Calculated properties

When BaSr2CaS4 in Cmmm is calculated with TPSS (remark: doubtful: it includes the strain energy of another functional's geometry), the ΔE_mix vs. Cmmm Sr₃CaS₄ and Cmmm Ba₃CaS₄ is -1.762 meV/atom.